Computed values

According to B3LYP-D4/C-PCM, the second transition state in the aqueous cleavage of the Si-O bond of Si(OPO(OH)2)(OSiH3)2-OSiH3 (a cluster model of SiO2) by HF2⁻ (3 further explicit waters, etchant at 1 mol/L, associative path; at this point: 2 H transfers) has a d(Si–O) for the bond to the leaving group of 1.864 Å and a magnitude of the imaginary wavenumber of 366 cm-1.

At the CCSD(T)//ωB97X-D3(BJ) level, the gas-phase dissociative electron attachment e⁻ + Al(tBu)Cl2 → AlCl2⁻ + tBu (remark: not checked against measurements) shows a 0 K thermochemical limit for the reaction of 0.72 eV.

At the r²SCAN+rVV10 level, wurtzite-structure GaN with 41.7% of its cation sites occupied by Er (stress-free, Ga28Er20N48 SQS supercell, one configuration) (remark: not checked against measurements) shows a thickness-extensional coupling factor squared, k_t² of 13.6 %.

According to r²SCAN+rVV10//rev-vdW-DF2, H2O adsorbed on silicon-terminated CoSi2(111) after deposition of 16.1 at./nm² of silicon (1.12 nm² of surface per periodic cell) (remark: the same calculation in rev-vdW-DF2 missed its lab check on clean surfaces; it binds differently on the clean surface) has a ΔΔE_ads vs. clean surface (positive = weaker binding) of 0.27 eV.

At the CCSD(T)//ωB97X-D3(BJ) level, the insertion SnCl4(g) + SiCl2(g) → Sn(SiCl3)Cl3(g) shows a ΔH of reaction at 298 K of -180.4 kJ/mol.

According to LAK on r²SCAN geometries, a Ga atom (neighbours O at 1.84, 1.84, 1.89, 1.98 and 2.15 Å; nearest metal Zn at 3.03 Å; 2.56 Å from the defect) at interstitial H (charge +1; as a hydroxyl; nearest metals Zn at 2.4 Å, Ga at 2.6 Å, Ga at 2.6 Å, In at 3.1 Å and Zn at 3.2 Å) in low-density non-crystalline InGaZnO4 (mass density 5.53 g/cm³) (remark: such values missed their lab check; a learned potential made the glass) has a ⁷¹Ga quadrupolar coupling constant C_Q of -21.2 MHz and a quadrupolar asymmetry parameter η_Q of 0.88.

According to DFT (r2SCAN), the (111)-oriented NiSi2–Cl–NiSi2 sandwich with Si-terminated CaF2-structure leads and 8 interlayer atoms per nm² (sequence from the lowest layer up, close-packed rows parallel, top and bottom leads aligned) (remark: this method missed its lab check; an idealized interface; a small or negative work is unsure) has a work of separation at the weakest cut of 0.06 J m⁻².

At the r²SCAN+rVV10 level, layered hexagonal (held flat) AlN with Sc on 50% of the cation sites, with the dopants confined to every second basal plane (stress-free, Al24Sc24N48 cell) shows a Sc effective coordination number of 4.8, an average first-shell bond length of Sc of 2.074 Å, an Al effective coordination number of 4.8, an average first-shell bond length of Al of 2.074 Å, a N effective coordination number of 4.8 and an average first-shell bond length of N of 2.074 Å.

According to HSE06-D3(BJ)//r²SCAN+rVV10, the etch step (*Si)2(*SiH)SiH + H2(g) → (*Si)(*SiH)SiH2 + *SiH (H2 breaking the Si-Si back bond) on Si(100)-(2×1):H with one H on each dimer atom (simulation cell with a 1.18 nm² cross-section parallel to the surface) (remark: not checked against measurements) has a reactant adsorption energy before reaction (negative means binding) of -0.08 eV and a reaction energy with the separated reactants as the zero of energy of 0.55 eV.

According to LDA on r²SCAN+rVV10 geometries, a free-standing (111) slab of polar orthorhombic (Pca21) ZrO2 with 5 cation layers (polar axis along c, under -3% biaxial strain, 1 OH⁻ adsorbed on the positive surface and 1 H⁺ on the negative surface per 43 Å² cell) (remark: not checked against measurements; sensitive to the arrangement of H) has an E_vac at the face with positive polarisation charge referenced to E_vac at the face with negative polarisation charge of -0.07 eV.

At the optB88-vdW//rev-vdW-DF2 level, SiCl2N(C(CH3)(NCH3))(CH3) adsorbed on Si-terminated IrSi(011) (axes b < a < c) (remark: the same calculation in rev-vdW-DF2 missed its lab check; some starts fell apart, so it may be short-lived) shows a formation energy against CH4(g), NH3(g), SiH4(g), HCl(g) and H2(g) of -0.73 eV.

At the optB88-vdW//rev-vdW-DF2 level, the reaction Cu(hfac)(vtms)* → Cu(hfac)* + vtms* on Al-terminated θ-CuAl2(001) precovered with 5.5 CH3 per nm² (1.83 nm² cell, hfac: hexafluoroacetylacetonate, vtms: vinyltrimethylsilane, SiC5H12) (remark: the same calculation in rev-vdW-DF2 missed its lab check on clean surfaces' barriers; the surface itself rearranges; the layer rearranges into a higher form than its reference, and a lower one may exist; it may split as it lands; the saddle has no imaginary mode on a rigid slab; further bonds break past the saddle) shows a transition-state energy relative to the adsorbed reactant of 1.14 eV.

At the DFT (PBEsol) level, random substitution of silicon by germanium in nickel monosilicide [Pnma] (defect-to-lattice-site ratio 6.2:100, corresponding to 12% of the silicon positions) shows a minimum Ge–Ge nearest-neighbor distance of 2.73 Å, a closest Ge···Si contact of 2.67 Å, a closest Ge···Ni contact of 2.29 Å, a minimum Si–Si nearest-neighbor distance of 2.62 Å, a closest Si···Ni contact of 2.23 Å and a minimum Ni–Ni nearest-neighbor distance of 2.59 Å.

According to optB88-vdW//rev-vdW-DF2, the reaction Ru(acac)3* + H* → Ru(acac)2* + Hacac* on Ru(10-15) (Hacac: acetylacetone (enol), acac: acetylacetonate) (remark: this method puts whole depositions too far uphill) has a reaction energy with each species adsorbed separately of -0.81 eV.

At the DD-RSH-CAM level, the Ta interstitial in cubic boron phosphide (remark: a lower state may be missing; this method missed its lab check) shows a lowest stable net charge of -1 e.

According to HSE06-D3(BJ)//r²SCAN+rVV10, AlCl3 adsorbed on non-crystalline SiO2 with 4.1 surface OH groups per square nanometer (cell footprint 1.45 nm²) (remark: not checked against measurements; one patch of a glass that a learned potential made; the reference surface relaxed to a lower form; the slab has a lower form) has a molecular adsorption energy (negative if bound) of -1.91 eV.

According to DFT (r2SCAN), O-deficient site (V_O) with added F close to the a-HfO2/a-InGaZnO4 interface (6.3 Å deep in a-InGaZnO4, measured from interface 1) (remark: one site in one model; not checked against measurements) has a binding energy of F relative to a free F atom (positive if bound), charge state +1 before and after binding of 6.01 eV.

At the r²SCAN molecular dynamics level, the recoil ejection of Cl from the surface of initially bare monoclinic HfO2(-111), then modified (O replaced by 2 Cl: 0.8 per nm²) (kick along the outward normal to the Cl atom, which has 2 Cl-Hf bonds to the surface and lies 0.20 Å below the highest atom, 1.31 nm² cell at 0 K, one trajectory after a recoil of 6.731 eV) (remark: the fragment may still share charge with the slab where its flight was stopped) shows a maximum attractive force on the departing Cl atom of 2.16 eV/Å, an upward displacement of the Cl atom at maximum force of 0.79 Å, an angle between the flight direction and the surface normal as the Cl comes clear of 10 deg, a kinetic energy of the outgoing chlorine atom transverse to the surface normal as it comes free of 0.06 eV, a kinetic energy E_k of the slab as the chlorine atom comes free of the surface of 0.17 eV and a greatest atomic displacement in the substrate at the instant the recoiling Cl escapes of 0.23 Å.

At the r²SCAN ΔSCF level, an In atom (with a share of the trapped electrons; neighbours O at 2.23, 2.23, 2.24 and 2.38 Å; nearest metal In at 2.81 Å; 4.25 Å from the defect) at interstitial H (charge -1; as a hydroxyl; nearest metals Zn at 2.3 Å, Ga at 2.5 Å, In at 2.7 Å, In at 2.7 Å and In at 2.7 Å) in amorphous In-Ga-Zn oxide (In:Ga:Zn = 3:2:1) (remark: not checked against measurements; a learned potential made the glass; it may ionize in a larger cell; metals trap two of the electrons, and in HSE06 such forms are almost never as stable as charge +1; includes a lasting rearrangement of the glass; without the cell's charged background, about 0.2 eV higher per unit of positive charge) shows an indium 3d core-level binding energy minus its mean value in the film without defects of -0.19 eV.

At the r²SCAN+rVV10 level, Br adsorbed on free-standing single-layer 2H-MoS2 (remark: not checked against measurements) shows an E^f[X^0] with μ_Br fixed at bulk elemental Br of 0.76 eV.

At the DFT (r2SCAN) level, an H atom (neighbours Ga at 1.68 Å (which has 4 O), Zn at 1.88 Å (3 O), In at 2.42 Å (5 O); nearest O at 2.77 and 2.79 Å) at an O vacancy holding one H (charge -1; as H on metal; the missing O was bonded to 1 In, 1 Ga and 1 Zn; nearest metals Ga at 1.9 Å, Zn at 1.9 Å, In at 2.2 Å, In at 3.5 Å and Ga at 3.5 Å) in amorphous In-Ga-Zn oxide (In:Ga:Zn = 2:1:2) (remark: such values missed their lab check, which had only other elements; a learned potential made the glass; it may ionize in a larger cell; metals trap two of the electrons, and in HSE06 such forms are almost never as stable as charge +1) shows a ²H C_Q of 0.056 MHz and a quadrupolar asymmetry parameter η_Q of 0.46.

According to r²SCAN-D4//ωB97X-D3(BJ), the gas-phase dissociative ionization e⁻ + Fe(dmbd)(CO)2 → Fe(dmbd)(CO) + CO⁺ + 2 e⁻ (dmbd: 2,3-dimethylbutadiene) (remark: not checked against measurements; a ground state's spin is unsure) has a 0 K thermochemical limit for the reaction of 15.48 eV.

At the RPBE on r²SCAN+rVV10 geometries level, single Ir atom on suspended graphene with one C vacancy and N substituted at all 3 rim sites (remark: the same calculation in r2SCAN+rVV10 missed its lab check) shows an E_b at the lowest-energy site, relative to the free atom (positive = bound) of 3.21 eV, a relative energy of the permeation transition state (reference: isolated atom) of -0.97 eV, a ΔE at the most stable site, relative to an adatom on the defect-free sheet of -2.56 eV and a transition-state energy of through-layer migration, adatom on the pristine layer as reference of -0.32 eV.

According to r²SCAN+rVV10, the reaction O-H* + Ta(NMe2)5 → O-Ta(NMe2)4* + HNMe2 (Ta(NMe2)5 = pentakis(dimethylamido)tantalum) on Cu native-oxide surrogate, Cu2O(100) with 5.6 bridging OH per square nanometer (cell footprint 1.43 nm²) has a d_TS(H–N) of the bond formed in the reaction of 1.44 Å, a d_TS(Ta–O) of the bond formed in the reaction of 2.41 Å, an O–H separation at the saddle point for the bond that breaks of 1.13 Å, a Ta–N separation at the saddle point for the bond that breaks of 2.21 Å, a lower bound on the saddle-point imaginary frequency of 591 cm-1 and a zero-point vibrational energy (ZPVE) correction to the transition-state energy vs separated reactants of -0.04 eV.